| Formula | Space group | Case | Theory | Remark | Result |
|---|---|---|---|---|---|
| CHCHCHCO* dissociation to CCHCHCO* + H* at the (0001) surface of ruthenium | - | - | harmonic transition-state theory on RPBE//rev-vdW-DF2 | - | lg(k_fwd/s⁻¹) at 200 °C 11.2; lg(k_fwd/s⁻¹) at 300 °C 11.6; lg(k_fwd/s⁻¹) at 400 °C 11.9; 300 °C reverse rate constant per site at unit coverages, log10(k/s⁻¹) 7.9 |
| Ir(CO)⁺ formation from gas-phase IrI(CO) (e⁻ + IrI(CO) → Ir(CO)⁺ + I + 2e⁻) | - | - | CCSD(T)//ωB97X-D3(BJ) | not checked against measurements; a ground state's spin is unsure | minimum energy thermochemically required for the reaction at 0 K 10.86 eV |
| the aqueous cleavage of the Si-O bond of Si(CH3)(OH)2-OH (a cluster model of a low-k organosilicate) by H3PO4 | - | 3 further explicit waters, etchant at 1 mol/L, associative path | r²SCAN-D4/SMD//B3LYP-D4 | this method missed its lab check; in ωB97M-V/SMD it lies below a neighboring minimum, so is no barrier from that side | ΔG‡(TS2) with respect to the separated reactants for Si–O bond scission at 25 °C 57.7 kJ/mol |
| TaNBr adsorbed on N-terminated ε-TaN(10-11) | - | - | RPBE//rev-vdW-DF2 | the same calculation in rev-vdW-DF2 missed its lab check | formation energy w.r.t. Ta(s) + HBr(g) + NH3(g) + H2(g) -2.40 eV |
| Mo | Im-3m | Ti-H pair (Ti on Mo's site and interstitial H), 108-site supercell, 2.81 Å apart, sharing 2 host neighbours, H beside 4 Mo | DFT-r2SCAN | not checked against measurements | binding energy of the complex (positive if association is favoured) 0.098 eV |
| Cd–Sn pair (neutral atoms, isolated) | - | lowest electronic state found, head-on collision, by centre-of-mass energy | scalar-relativistic LDA | not checked against measurements | classical turning point at 1 eV 2.102 Å; classical turning point at 3 eV 1.966 Å; classical turning point at 10 eV 1.743 Å; classical turning point at 30 eV 1.502 Å; classical turning point at 100 eV 1.230 Å; classical turning point at 300 eV 0.977 Å |
| bare Ge(100), with buckled dimers (p(2×2)) | - | surface Ge atom (bonded to 3 Ge, and to Hf of the adsorbate; 0.3 Å below the adsorbate-free surface's top heavy atom) beside the adsorbed product of the step Hf(NMe2)4 → Hf(NMe2)3* + NMe2*, coverage 0.78 per nm² | PBEsol ΔSCF on r²SCAN+rVV10 geometries | its lab check passed, but had no case like this; a 3p hole stands in for the 3d one; the product may have lower forms | EB(Ge 3d5/2) (adsorbate-free surface E_vac = 0, calibrated to one experimental line) 33.50 eV; ΔBE(Ge 3d5/2) vs. the substrate peak -0.33 eV |
| Ni | Fm-3m | F_i defect, ferromagnetic, under 1 bar each of HF and H2, if no compound forms | r²SCAN on rescaled RPBE geometries | not checked against measurements; this functional tends to overestimate metals' moments | log10 of the equilibrium concentration of dissolved F in atoms per host atom at 100 °C -57.1; log10 of the equilibrium concentration of dissolved F in atoms per host atom at 400 °C -33.7; log10 of the equilibrium concentration of dissolved F in atoms per host atom at 800 °C -22.8 |
| slab of orthorhombic Hf0.5Zr0.5O2 between the (001) faces of two tungsten electrodes, with a further 6.0 O atoms per square nanometre | - | W atom (bonded to 3 O at 1.98 to 2.39 Å and 7 W at 2.75 to 3.31 Å; in the electrode's outer plane that the polarization points away from) in a stack | r²SCAN ΔSCF | atoms' shifts narrowly missed their lab check; one small model of the interface; the stack has a lower, rebuilt form | BE(W 4f7/2) from the Fermi level after calibration against a single measured line 31.91 eV; shift in W 4f binding energy from its average over the electrode's interior tungsten atoms 0.93 eV |
| aqueous conversion of [Sc(C2O4)(H2O)5]⁺ (capped trigonal prismatic, singlet, ligand bound by 2 carboxyl O) to [Sc(C2O4)(H2O)6]⁺ (square antiprismatic, singlet, ligand bound by 2 carboxyl O) | - | balanced by liquid water; ligand, in any protonation state: oxalate | LC-ωPBE-D3(BJ)/SMD//B3LYP-D4 with no outer waters | not checked against measurements | ΔG° at 25 °C 18.0 kJ/mol |
| polar orthorhombic (Pca21) Hf0.5Zr0.5O2 with Al on 6.25% of the cation sites and compensating vacancies on 1.56% of the O sites | - | (111) film at -1% biaxial strain, one quasi-random Hf15Zr15Al2O63 cell, uniform polarization reversal with the polar and spacer layers swapping roles | r²SCAN+rVV10 | this method missed its lab check; real films switch at far lower fields | homogeneous-switching coercive field from the path's steepest slope, forward 7.2 MV/cm; homogeneous-switching coercive field from the path's steepest slope, backward 5.1 MV/cm |
| amorphous Ga-Zn-O with Ga:Zn = 5:1 | - | O atom (neighbours Ga at 1.89 Å (which has 3 O), Ga at 1.95 Å (4 O), Ga at 1.97 Å (6 O), Zn at 2.04 Å (4 O); 2.46 Å from the defect) at an O vacancy (charge +1; the missing O was bonded to 3 Ga and 1 Zn; nearest metals Ga at 1.7 Å, Ga at 2.1 Å, Ga at 2.1 Å, Zn at 2.7 Å and Ga at 3.5 Å) | DFT-r2SCAN | not checked against measurements; a learned potential made the glass; this form is never the stable one in HSE06 | ¹⁷O isotropic hyperfine coupling constant -56.0 MHz; ¹⁷O HFC tensor principal value of least magnitude -45.6 MHz; intermediate-magnitude principal value of the ¹⁷O hyperfine tensor -45.7 MHz; principal ¹⁷O HFCC (largest in magnitude) -76.7 MHz |
| β-Si3N4(0001) (6.0 NH2/nm², 6.0 NH/nm²) | - | surface Si atom (bonded to 3 N, and to O of the adsorbate; 1.5 Å below the adsorbate-free surface's top heavy atom) beside reacted W(CO)6 (turned into C6H2NO6W (with NH2 from the slab, on Si)), coverage 0.67 per nm² | PBEsol ΔSCF on r²SCAN+rVV10 geometries | its lab check passed, but had no case like this; other products may be lower | EB(Si 2p3/2) (adsorbate-free surface E_vac = 0, calibrated to one experimental line) 105.19 eV; ΔBE(Si 2p3/2) vs. the substrate peak 0.64 eV |
| H3PO4-induced Si–O bond scission in Si(CH3)3–OH (low-k OSG cluster model) in water | - | 3 further explicit waters, etchant at 1 mol/L, direct path with no adduct | LC-ωPBE-D3(BJ)/SMD//B3LYP-D4 | this method missed its lab check | Gibbs free energy of the reactant complex relative to the separated reactants at 25 °C 23.0 kJ/mol; Gibbs free energy of the product complex relative to the separated reactants at 25 °C 0.5 kJ/mol |
| wurtzite AlN | P63mc | Sn_Al defect, charge +1, no free-carrier scattering, 1e20 defects/cm³, averaged over directions | PBEsol (partly with r²SCAN force constants) + T-matrix and Boltzmann transport | the same calculation in r2SCAN missed its lab check on dopants that give free carriers; the defect's scattering is probably a little low | lattice thermal conductivity κL at 200 K 169 W/mK; lattice thermal conductivity κL at 400 K 100 W/mK; lattice thermal conductivity κL at 600 K 72.1 W/mK |
| interstitial B at the RuAl(110)/Si-terminated 3C-SiC(111) interface | - | one solute atom per 1.64 nm², matched at 13:20 surface cells, rotated by 16.1°, SiC strained by 0.8% and -1.3% | RPBE | the same calculation in r2SCAN missed its lab check; an idealized interface, with no sites tried inside the SiC; a lower, rearranged form isn't counted | ΔW_sep per solute atom (Rice-Wang), solute on the RuAl fracture surface, negative for embrittlement 0.30 eV |
| a-InGaZnO (In:Ga:Zn = 2:3:1) | - | Ga atom (neighbours O at 1.87, 1.88, 1.96 and 2.12 Å; nearest metal Ga at 2.86 Å; 1.92 Å from the defect) with the most spin in its sphere at an O vacancy (charge +1; the missing O was bonded to 1 In and 2 Ga; nearest metals Ga at 1.9 Å, In at 2.6 Å, Ga at 2.8 Å, In at 3.2 Å and Ga at 3.5 Å) | LAK on r²SCAN geometries | not checked against measurements; a learned potential made the glass; it may ionize in a larger cell; the isotropic part lacks core polarization; this form is never the stable one in HSE06 | ⁶⁹Ga isotropic hyperfine coupling constant 2049 MHz; smallest-magnitude principal value of the ⁶⁹Ga hyperfine tensor 1998 MHz; principal value of A(⁶⁹Ga) with the second-largest magnitude 2002 MHz; principal ⁶⁹Ga hyperfine coupling constant of largest magnitude 2148 MHz |
| Pd2Al3 | P-3m1 | substitutional N (N_Pd) in the off-centre configuration | DFT-r2SCAN | - | relaxation volume V_rel calculated with a supercell of 180 lattice sites -3.2 Å^3; distance from the point-defect atom to the closest aluminum atom 1.85 Å; off-center displacement of the N defect atom 1.30 Å; Q_Bader(N), defect atom -2.51 e |
| gas-phase reaction Al(C2H5)2(hfac) → Al(C2H5)2 + hfac | - | hfac: hexafluoroacetylacetonate | r²SCAN-D4//PBE0-D3(BJ) | not checked against measurements | heat of reaction, ΔH, at 298 K 573.8 kJ/mol |
| (O2)_i in a-GaZnO (Ga:Zn = 1:1) | - | charge 0, as a triplet O2 molecule, with O bonded to no metal, and O bonded to no metal | DFT-r2SCAN | a learned potential made the glass | O–O bond distance 1.204 Å; harmonic wavenumber of the highest localised defect vibration (host immobilised) 1572 cm^-1; average Bader effective charge of the O in question -0.06 e |
| reaction (1/2) Ta2Cl10(cr) → TaCl5(g) | - | molecular crystal, space group C2/m, 3 formula units per primitive cell | r²SCAN-D4//rev-vdW-DF2 | the same calculation in rev-vdW-DF2 missed its lab check on differences between like compounds | static sublimation energy without vibrational contributions 72.1 kJ/mol; molar enthalpy of sublimation at T = 298 K 67.2 kJ/mol |
| a shorted capacitor of wurtzite Al0.67Sc0.33N (0001) on Ti-ended TiN(111) and under Ru(0001) | - | 8 cation planes thick, ordered alloy with zigzag chains of the rarer cation, rock-salt TiN and hcp Ru strained to fit the film, abrupt single-domain model, at the bottom electrode | PBEsol with a finer k-mesh on r²SCAN+rVV10 geometries | the same calculation in r2SCAN+rVV10 missed its lab check; the bottom electrode is strained by up to 5.6%; includes any change in the interface's bonding | ΔΦB for electrons (P away from electrode − P toward electrode) -0.94 eV |
| gas-phase reaction RuO4 + SiF(OH)(OSiH3)2 → RuO3(OSiF(OSiH3)2)(OH) | - | second reactant: a molecular model of a silanol beside a fluoride; surface modeled: silica | ωB97M-V//ωB97X-D3(BJ) | not checked against measurements; a species has a lower, rearranged form | reaction enthalpy ΔHr (298 K) 100.4 kJ/mol; reaction Gibbs energy ΔrG at 100 °C and 1 bar 168.7 kJ/mol; reaction Gibbs energy ΔrG at 200 °C and 1 bar 187.6 kJ/mol; reaction Gibbs energy ΔrG at 300 °C and 1 bar 206.4 kJ/mol; reaction Gibbs energy ΔrG at 400 °C and 1 bar 225.2 kJ/mol |
| thermal ALD of TiSi2 on Si-terminated C54-TiSi2(111) from Ti(N(CH3)2)2Cl2, then SiCl4, then H2 | - | doses: 10 Pa for 2 s then 100 Pa for 10 s then 100 Pa for 10 s, with 5 s purges | a mean-field microkinetic model on rev-vdW-DF2 (worse than guessing on published processes) | this model missed its lab check; growth from the precursor alone may be false; the model has no sink for the precursor's carbon, so any that stays limits growth; saturation is unsure, as dense layers rebuild the surface; no growth of TiSi2, with solid C favoured; that may be false, as this functional puts deposition too far uphill | net per-cycle Si growth at 200 °C 0.00 atoms/nm²; net per-cycle Ti growth at 200 °C 0.00 atoms/nm² |
| gaseous RuHCl3 | - | name: trichlorohydridoruthenium | B2GP-PLYP-D3(BJ)//ωB97X-D3(BJ) | not checked against measurements; a ground state's spin is unsure | vertical IE 9.31 eV; first adiabatic ionization energy (cation relaxes to a rearranged structure) 9.60 eV |
| 4H-SiC(0001):H (one Si–H bond per topmost Si) | - | reaction Si-H* + Ru(EtCp)2 → Si-Ru(EtCp)* + EtCpH (Ru(EtCp)2 = bis(ethylcyclopentadienyl)ruthenium), 0.98 nm² cell | rev-vdW-DF2//r²SCAN+rVV10 | not checked against measurements; on the hexagonally stacked one of this polytype's two terraces; the gaseous product is hardly bound there | reaction energy with the products still adsorbed, referenced to the separated reactants 2.64 eV |
| wurtzite-type Al0.67Sc0.33N with indium substituted on 8.33% of the cation sites | - | stress-free, one quasi-random Al28Sc16In4N48 cell, uniform polarization reversal through the layered hexagonal structure | r²SCAN+rVV10 | this method missed its lab check; real films switch at far lower fields | homogeneous-switching coercive field from the path's steepest slope, forward 14.0 MV/cm; homogeneous-switching coercive field from the path's steepest slope, backward 14.4 MV/cm |
| SiO2 film on the Si(001) substrate in model 2 | - | regular Si-Si bond with added S (charge 0; 1.6 Å into the Si from the interface; nearest its centre are Si at 1.7 Å, Si at 1.7 Å and O at 2.1 Å) in a stack | PBEsol on HSE06 geometries | atoms' shifts narrowly missed their lab check; one small model of the interface; the passivant doesn't stay bonded at the defect; the named bond stays whole, and another breaks | average initial-state Si 2p BE shift due to the defect for 2 atoms 1.7 Å from its center -0.01 eV; initial-state contribution to the defect-induced O 1s binding-energy shift of an atom 2.1 Å from the defect's center -0.09 eV; initial-state contribution to the defect-induced Si 2p binding-energy shift of an atom 2.5 Å from the defect's center -0.14 eV; initial-state contribution to the defect-induced O 1s binding-energy shift of an atom 2.6 Å from the defect's center -0.03 eV; initial-state contribution to the defect-induced O 1s binding-energy shift of an atom 2.7 Å from the defect's center -0.01 eV; initial-state contribution to the defect-induced Si 2p binding-energy shift of an atom 2.7 Å from the defect's center 0.36 eV |
| polar dissociation of an isolated CrO2Cl(NH2) molecule to CrO2(NH2)⁺ and Cl⁻ by electron impact | - | - | B2GP-PLYP-D3(BJ)//ωB97X-D3(BJ) | not checked against measurements | minimum energy thermochemically required for the reaction at 0 K 9.03 eV |
| monoclinic HfO2 | - | As_O defect, charge 0, spin 1/2, on the O site with 3 Hf at a mean 2.08 Å, about C1 symmetry, nucleus: Hf with 6 O at 2.06 to 2.28 Å and 1 As at 2.50 Å, 2.5 Å from the atom with the most spin | DFT-HSE06 | this charge is never the stable one; the isotropic part lacks core polarization | ¹⁷⁷Hf isotropic hyperfine parameter a_iso 87.9 MHz; b(¹⁷⁷Hf) in A∥ = a + 2b 8.23 MHz |
| C40 MoSi2 | - | Br_Si defect, in the growth that favours it most, with chemical potentials relative to the elements of -1.08 eV for Br and -0.49 eV for Si | r²SCAN with HSE06 band edges | an unsure finite-size correction; the defect may not keep this charge in a larger cell; not checked against measurements | formation energy E_f of the defect with charge +3 for a Fermi level at the top of the valence band 6.79 eV; formation energy E_f of the defect with charge +2 for a Fermi level at the top of the valence band 6.51 eV |
| C | Fd-3m | Co_C defect, in its lowest form at each charge | DFT-HSE06 | - | lowest principal elastic dipole moment at charge 0 (positive sign: defect expands the lattice) 17.5 eV; intermediate eigenvalue of the elastic dipole tensor in charge state 0 (positive for lattice expansion) 17.5 eV; highest principal component of the elastic dipole tensor, P_max (charge state 0, positive for expansion of the host) 32.9 eV |